{"compound": "La2AlGaO6 (lanthanum aluminum gallium oxide)", "space_group": "R-3, No. 148", "method": "PBE+D3", "remark": "doubtful: it includes the strain energy of another functional's geometry", "mixing enthalpy with respect to R-3c LaGaO3 and R-3c LaAlO3 [meV atom⁻¹]": 4.852}